## Y2Ni3Ir (R-3m), element: H
DFT (r2SCAN) results
average H binding energy at interstitial sites: 0.19 eV/atom
volume expansion upon H insertion: 12.3 %
incorporated H content x (atoms/f.u.): 3
ΔE vs. competing phases (H-filled host): 140 meV atom⁻¹
volume expansion per absorbed hydrogen atom: 3.9 Å3

## Ca2Pt2Tl (Immm, no. 71), element: H
DFT (r2SCAN) results
average H binding energy at interstitial sites: 0.43 eV/atom
volume expansion upon H insertion: 14.0 %
incorporated H content x (atoms/f.u.): 4
ΔE vs. competing phases (H-filled host): 8 meV atom⁻¹
volume expansion per absorbed hydrogen atom: 4.0 Å3

## GdNiSi (P-6m2, no. 187), element: H
DFT (r2SCAN) results
average H binding energy at interstitial sites: 0.54 eV/atom
volume expansion upon H insertion: 1.9 %
ΔE vs. competing phases (H-filled host): 102 meV atom⁻¹
volume expansion per absorbed hydrogen atom: 1.1 Å3
avg. E_bind of H inserted into the host: 0.54 eV

## UPtAs (P63/mmc), element: H
DFT (r2SCAN) results
average H binding energy at interstitial sites: 0.16 eV/atom
volume expansion upon H insertion: 1.5 %
incorporated H content x (atoms/f.u.): 0.5

## Gd2MgSn2 (P4/mbm), element: H
DFT (r2SCAN) results
average H binding energy at interstitial sites: 0.35 eV/atom
volume expansion upon H insertion: -1.2 %
incorporated H content x (atoms/f.u.): 0.5
ΔE vs. competing phases (H-filled host): 14 meV atom⁻¹
absolute value of the volume change per inserted hydrogen atom: 3.2 Å3

## CsCl-type LuAg, element: H
DFT (r2SCAN) results
average H binding energy at interstitial sites: 0.22 eV/atom
volume expansion upon H insertion: 17.7 %
incorporated H content x (atoms/f.u.): 2
ΔE vs. competing phases (H-filled host): 305 meV atom⁻¹
volume expansion per absorbed hydrogen atom: 3.9 Å3

## CaMgSi (Pnma), element: H
DFT (r2SCAN) results
average H binding energy at interstitial sites: 0.02 eV/atom
volume expansion upon H insertion: 7.2 %
incorporated H content x (atoms/f.u.): 2
ΔE vs. competing phases (H-filled host): 157 meV atom⁻¹
absolute value of the volume change per inserted hydrogen atom: 2.5 Å3

## YCuGa (Imm2, no. 44), element: H
DFT (r2SCAN) results
average H binding energy at interstitial sites: 0.40 eV/atom
volume expansion upon H insertion: 2.3 %
incorporated H content x (atoms/f.u.): 0.5
ΔE vs. competing phases (H-filled host): 36 meV atom⁻¹

## Hf3MnIr2 (Cmmm, no. 65)
DFT (r2SCAN) results
average H binding energy at interstitial sites: 0.13 eV/atom
volume expansion upon H insertion: 2.2 %
incorporated H content x (atoms/f.u.): 1
ΔE vs. competing phases (H-filled host): 110 meV atom⁻¹
avg. E_bind of H inserted into the host: 0.13 eV

## cubic Laves phase GdCo2
DFT (r2SCAN) results
average H binding energy at interstitial sites: 0.32 eV/atom
volume expansion upon H insertion: 25.6 %
incorporated H content x (atoms/f.u.): 4
ΔE vs. competing phases (H-filled host): 167 meV atom⁻¹
avg. E_bind of H inserted into the host: 0.32 eV

## LuTl (Pm-3m, no. 221), element: H
DFT (r2SCAN) results
average H binding energy at interstitial sites: 0.41 eV/atom
volume expansion upon H insertion: 41.1 %
ΔE vs. competing phases (H-filled host): 180 meV atom⁻¹

## CeMgNi4 (F-43m)
DFT (r2SCAN) results
average H binding energy at interstitial sites: 0.24 eV/atom
volume expansion upon H insertion: 28.1 %
incorporated H content x (atoms/f.u.): 6
ΔE vs. competing phases (H-filled host): 25 meV atom⁻¹
avg. E_bind of H inserted into the host: 0.24 eV

## Ca2Pd2In (C2/c, no. 15)
DFT (r2SCAN) results
average H binding energy at interstitial sites: 0.24 eV/atom
volume expansion upon H insertion: 5.0 %
incorporated H content x (atoms/f.u.): 2
ΔE vs. competing phases (H-filled host): 76 meV atom⁻¹
avg. E_bind of H inserted into the host: 0.24 eV

## CaNi4In (F-43m, no. 216), element: H
DFT (r2SCAN) results
average H binding energy at interstitial sites: 0.46 eV/atom
volume expansion upon H insertion: 5.5 %
incorporated H content x (atoms/f.u.): 1
ΔE vs. competing phases (H-filled host): 57 meV atom⁻¹
volume expansion per absorbed hydrogen atom: 4.7 Å3

## CsCl-type HoMg
DFT (r2SCAN) results
remark: 4f levels left out
average H binding energy at interstitial sites: 0.67 eV/atom
volume expansion upon H insertion: 12.5 %
incorporated H content x (atoms/f.u.): 4
ΔE vs. competing phases (H-filled host): 70 meV atom⁻¹
avg. E_bind of H inserted into the host: 0.67 eV

## LaNi4B (P6/mmm, no. 191), element: H
DFT (r2SCAN) results
average H binding energy at interstitial sites: 0.37 eV/atom
volume expansion upon H insertion: 7.0 %
incorporated H content x (atoms/f.u.): 1.5
ΔE vs. competing phases (H-filled host): 38 meV atom⁻¹
absolute value of the volume change per inserted hydrogen atom: 3.6 Å3